Q: What does DSH give for LaYTl$_2$S$_4$ (lanthanum yttrium thallium sulfide) [P2/m, No. 10] (+1.6% equibiaxial strain in (001))?
A: The computed E$_{gap}$ is 2.64 eV.

Q: What does r2SCAN give for Cd2 S3 Se1 Zn2 [Amm2, No. 38]?
A: The average electron effective mass is 0.16 m₀.

Q: What does WC give for Ge1 Na2 Sn1 Te4 [Fmm2, No. 42]?
A: The computed lowest direct band-gap energy E$_{dir}$ is 0.201 eV.

Q: What does HISS give for Ag1 Br1 Cl3 Ga1 [P1, No. 1]?
A: The average electron effective mass is 0.49 m₀.

Task: estimate the GFN1-xTB (tight binding) result for HfIn$_3$N$_4$ (hafnium indium nitride) [Pm$\bar{3}$m, No. 221] (+1.6% equibiaxial strain in (110), other strain components zero).
Answer: wavenumber of the lowest-lying optical phonon at the Brillouin zone centre (negative if imaginary) -193.9 cm-1

Q: What does PBEsol give for Br2 Cl4 Rb2 Se1 [I4/mmm, No. 139]?
A: The average electron effective mass is 0.45 m₀.

Q: What does PBEsol give for KAuS (potassium gold sulfide) [Cmcm, No. 63]?
A: The Voigt–Reuss–Hill shear modulus is 7.81 GPa, the Young's modulus (Voigt–Reuss–Hill average) is 20.23 GPa, the Poisson's ratio (Voigt–Reuss–Hill average) is 0.295, the polycrystalline longitudinal elastic wave velocity v$_l$ is 2.207 km s⁻¹ and the polycrystalline transverse sound velocity is 1.190 km s⁻¹.

Q: What does r2SCAN+D3(BJ) give for Al2SeS [Cm]?
A: The average electron effective mass is 0.48 m₀.